Formula	Case	Theory	Remark	Result
bare Al(111)	one impact of a neutral 25 eV Ar atom, incident along the normal, aimed at a point 0.1 Å from the highest Al atom, on a line that passes 0.10 Å from Al at the top and 1.54 Å from Al 2.5 Å below the top, slab at 0 K, depths below the host's highest atom, negative above it	r²SCAN molecular dynamics	one trajectory, not a mean	projectile depth in the 68.5 fs snapshot -0.73 Å; projectile depth in the 111.9 fs snapshot -0.83 Å; projectile depth in the 154.7 fs snapshot -1.24 Å; projectile depth in the 197.6 fs snapshot -1.89 Å; projectile depth in the 256 fs snapshot -3.18 Å; projectile depth in the 283.3 fs snapshot -3.87 Å
clean Si(100)-p(2×2) with buckled dimers	one impact of a neutral 50 eV Kr atom, normal incidence, aimed 0.1 Å from the topmost Si atom, impact parameters 0.10 Å to top-layer Si and 1.82 Å to Si lying 1.4 Å below the top, slab temperature 0 K, depth measured from the topmost host atom (negative above it)	r²SCAN molecular dynamics	the slab is thin for this impact; one trajectory, not a mean	projectile depth in the 36.1 fs snapshot -0.63 Å; projectile depth in the 49.1 fs snapshot 0.01 Å; projectile depth in the 118.4 fs snapshot 2.49 Å; projectile depth in the 241.8 fs snapshot 3.82 Å; projectile depth in the 367.8 fs snapshot 4.32 Å; projectile depth in the 535.8 fs snapshot 3.93 Å
AlN(0001) surface with NH2 on 75 % of the outermost Al atoms and NH3 on the remaining 25 %	one impact of a neutral 50 eV Ar atom, incident along the normal, on a line that passes 0.88 Å from H 0.5 Å above the top and 0.77 Å from H 0.3 Å above the top, slab temperature 0 K, depth below the host's uppermost atom (above it counts as negative)	r²SCAN molecular dynamics	one trajectory, not a mean	projectile depth in the 27.8 fs snapshot -0.19 Å; projectile depth in the 38 fs snapshot 0.36 Å; projectile depth in the 64.9 fs snapshot 1.49 Å; projectile depth in the 136.7 fs snapshot 0.22 Å; projectile depth in the 182.7 fs snapshot -1.64 Å; projectile depth in the 210.2 fs snapshot -2.84 Å
amorphous SiO2 with 4.1 Si-CH3 per nm²	one impact of a neutral 25 eV Ar atom, incident along the normal, on a line that passes 1.54 Å from O 3.2 Å below the top and 1.40 Å from O 5.8 Å below the top, slab at 0 K, depths below the host's highest atom, negative above it	r²SCAN molecular dynamics	one trajectory, not a mean; a learned potential made the glass	projectile depth in the 36.7 fs snapshot 1.60 Å; projectile depth in the 42.9 fs snapshot 2.25 Å; projectile depth in the 72.2 fs snapshot 4.65 Å; projectile depth in the 106.7 fs snapshot 4.55 Å; projectile depth in the 243.2 fs snapshot 1.51 Å; projectile depth in the 340.7 fs snapshot -0.79 Å
O/Mo(110) (2×1), θ = 0.5 ML, threefold-hollow adsorption	one impact of a neutral 35 eV Ar atom, normally incident, aim offset 0.1 Å from the highest Mo atom, line passing O (1.1 Å above the top) at 1.77 Å and O (1.1 Å above the top) at 1.78 Å, slab 0 K, depth origin at the host's highest atom, increasing downward, negative above	r²SCAN molecular dynamics	one trajectory, not a mean	projectile depth in the 33.9 fs snapshot -1.54 Å; projectile depth in the 43.3 fs snapshot -2.02 Å; projectile depth in the 52.4 fs snapshot -2.51 Å; projectile depth in the 61.5 fs snapshot -3.00 Å; projectile depth in the 79.6 fs snapshot -3.99 Å; projectile depth in the 88.6 fs snapshot -4.49 Å
TiN(111), with a full layer of O in the places of the next N	one impact of a neutral 25 eV Ar atom, incident along the surface normal, on a trajectory passing 0.46 Å from the O atom 0.9 Å above the top and 1.34 Å from the Ti atom at the top, substrate at 0 K, depth measured down from the topmost host atom, negative above it	r²SCAN molecular dynamics	one trajectory, not a mean	projectile depth in the 68.5 fs snapshot -1.50 Å; projectile depth in the 93.5 fs snapshot -2.13 Å; projectile depth in the 113.1 fs snapshot -2.76 Å; projectile depth in the 132.7 fs snapshot -3.43 Å; projectile depth in the 151 fs snapshot -4.09 Å; projectile depth in the 169.3 fs snapshot -4.77 Å
bare Ru(0001) slab	one impact of a neutral 35 eV Ar atom, target at 0 K, bombarded at normal incidence, line of incidence 0.77 Å from Ru in the surface plane and 1.30 Å from Ru 2.0 Å beneath it, depth zero at the highest host atom, negative on the vacuum side	r²SCAN molecular dynamics	one trajectory, not a mean	projectile depth in the 29.5 fs snapshot -0.96 Å; projectile depth in the 38.6 fs snapshot -1.01 Å; projectile depth in the 56.1 fs snapshot -1.92 Å; projectile depth in the 64 fs snapshot -2.45 Å; projectile depth in the 71.7 fs snapshot -2.98 Å; projectile depth in the 87.1 fs snapshot -4.04 Å
clean β-Si3N4 (0001) surface after reconstruction	one impact of a neutral 25 eV Ne atom, target at 0 K, bombarded at normal incidence, line of incidence 1.78 Å from N (0.8 Å below the surface) and 0.46 Å from Si (1.9 Å below), depth zero at the highest host atom, negative on the vacuum side	r²SCAN molecular dynamics	one trajectory, not a mean	projectile depth in the 0.8 fs snapshot -1.52 Å; projectile depth in the 5 fs snapshot -0.87 Å; projectile depth in the 9.3 fs snapshot -0.23 Å; projectile depth in the 13.6 fs snapshot 0.39 Å; projectile depth in the 18.3 fs snapshot 0.90 Å; projectile depth in the 20.5 fs snapshot 1.01 Å
Cl-terminated Si0.5Ge0.5(100)-(2×1) (one Cl per dimer atom)	one impact of a neutral 25 eV Ne atom, 0° incidence (along the normal), aimed 0.1 Å from the top Si atom, passing an Cl 1.9 Å above the top at 0.64 Å and an Si at the top at 0.10 Å, slab temperature 0 K, depths from the uppermost host atom, positive into the slab	r²SCAN molecular dynamics	one trajectory, not a mean	projectile depth in the 0.8 fs snapshot -5.06 Å; projectile depth in the 5 fs snapshot -4.41 Å; projectile depth in the 9.3 fs snapshot -3.76 Å; projectile depth in the 14 fs snapshot -3.13 Å; projectile depth in the 16.5 fs snapshot -2.90 Å; projectile depth in the 22.2 fs snapshot -2.66 Å
clean Ge(100)-p(2×2) with buckled dimers	one impact of a neutral 15 eV Ar atom, incident along the surface normal, on a trajectory passing 1.00 Å from the Ge atom 1.6 Å below the top and 1.57 Å from the Ge atom 3.0 Å below the top, substrate at 0 K, depth measured down from the topmost host atom, negative above it	r²SCAN molecular dynamics	one trajectory, not a mean	projectile depth in the 1.3 fs snapshot -2.64 Å; projectile depth in the 8.9 fs snapshot -1.99 Å; projectile depth in the 16.6 fs snapshot -1.34 Å; projectile depth in the 24.4 fs snapshot -0.69 Å; projectile depth in the 33 fs snapshot -0.06 Å; projectile depth in the 39.2 fs snapshot 0.30 Å
bare W(110) slab	one impact of a neutral 50 eV Ar atom, incident axis tilted 55° from the surface normal, two top-layer W atoms 1.26 and 1.01 Å off axis, slab T = 0 K, depth from the top host atom (+ below, − above)	r²SCAN molecular dynamics	one trajectory, not a mean	projectile depth in the 0.8 fs snapshot -4.09 Å; projectile depth in the 5 fs snapshot -3.72 Å; projectile depth in the 9.2 fs snapshot -3.34 Å; projectile depth in the 13.4 fs snapshot -2.97 Å; projectile depth in the 17.6 fs snapshot -2.60 Å; projectile depth in the 21.8 fs snapshot -2.23 Å
reconstructed F-terminated a-Al2O3 surface	one impact of a neutral 15 eV Ar atom, 0° incidence (along the normal), aimed 0.1 Å from the top Al atom, passing an F 1.3 Å above the top at 0.84 Å and an Al at the top at 0.10 Å, slab temperature 0 K, depths from the uppermost host atom, positive into the slab	r²SCAN molecular dynamics	one trajectory, not a mean; a learned potential made the glass	projectile depth in the 1.3 fs snapshot -4.46 Å; projectile depth in the 8.9 fs snapshot -3.81 Å; projectile depth in the 16.7 fs snapshot -3.16 Å; projectile depth in the 23.5 fs snapshot -2.66 Å; projectile depth in the 25.5 fs snapshot -2.53 Å; projectile depth in the 37.2 fs snapshot -1.96 Å